Calculated properties

Ru7Rh3 (P3m1), (10-10) biaxial strain, ε = +2% / PET-MAD-S 1.6 (machine-learned potential) / strain energy per atom: 16.73 meV per atom / average in-plane stress (tensile positive): 9.753 GPa
Co4GeSi3 (R3), +2% uniaxial strain along [11-20] / GFN1-xTB (tight binding) / strain energy per atom: 2.710 meV per atom / longitudinal stress in uniaxial tension (+) or compression (−): 3.673 GPa
cubic BaSnO3, uniaxial [110] strain of +1.5%, laterally clamped / PBE+rVV10L / strain energy per atom: 2.399 meV per atom / longitudinal stress in uniaxial tension (+) or compression (−): 3.833 GPa
MgZn2O3 (Imm2), uniaxial [010] strain of +2%, laterally clamped / rigid-ion Morse (force field) / strain energy per atom: 3.027 meV per atom / longitudinal stress in uniaxial tension (+) or compression (−): 4.053 GPa
Co11Pd3 (P3m1), (0001) biaxial strain, ε = +1.2% / EAM (force field) / strain energy per atom: 3.175 meV per atom / average in-plane stress (tensile positive): 3.435 GPa
Hf2CN (C2/m), uniaxial strain ε = -2% along [100] / PET-OMat-S (machine-learned potential) / strain energy per atom: 5.817 meV per atom / longitudinal stress in uniaxial tension (+) or compression (−): -7.728 GPa
Cd2ZnTe3 (Cm), -0.5% uniaxial strain along [001] / Stillinger-Weber (force field) / strain energy per atom: 0.144 meV per atom / longitudinal stress in uniaxial tension (+) or compression (−): -0.279 GPa
zinc-blende SiGe (F-43m), (001) biaxial strain, ε∥ = +1%, ε⊥ = 0 / DFT (LDA) / strain energy per atom: 2.548 meV per atom / average in-plane stress (tensile positive): 1.912 GPa
TaTi3Si4 (Pmmm), (100) biaxial strain, ε = -0.5% / PET-OMat-S (machine-learned potential) / strain energy per atom: 0.392 meV per atom / average in-plane stress (tensile positive): -0.862 GPa
Hf2Zr2N3 (R3m), -0.8% biaxial strain in the (0001) plane / PET-OMat-S (machine-learned potential) / strain energy per atom: 2.298 meV per atom / average in-plane stress (tensile positive): -3.466 GPa
GeSiO4 (Cmmm), (001) biaxial strain, ε = -1% / DFT-PBEsol / strain energy per atom: 2.745 meV per atom / average in-plane stress (tensile positive): -4.827 GPa
HgBr (I4/mmm), uniaxial strain ε = +1.6% along [100] / MACE-MPA-0+D3(BJ) (machine-learned potential) / strain energy per atom: 0.176 meV per atom / longitudinal stress in uniaxial tension (+) or compression (−): 0.111 GPa
Sn4S2TeSe (Pm), (001) biaxial strain, ε = -2.4% / rVV10 / strain energy per atom: 7.915 meV per atom / average in-plane stress (tensile positive): -1.945 GPa
SnHgSeTe, 2D sheet, +0.75% equibiaxial in-plane strain / DFT-PBEsol / strain energy per atom: 0.222 meV per atom / average in-plane stress (tensile positive): 0.301 N/m
BN (P-6m2), (0001) biaxial strain, ε∥ = +3%, ε⊥ = 0 / DFT (LDA) / strain energy per atom: 51.26 meV per atom / average in-plane stress (tensile positive): 30.07 GPa
cubic antiperovskite Ca3SbN, uniaxial strain ε = +2% along [110] / PET-OMat-S (machine-learned potential) / strain energy per atom: 3.164 meV per atom / longitudinal stress in uniaxial tension (+) or compression (−): 2.172 GPa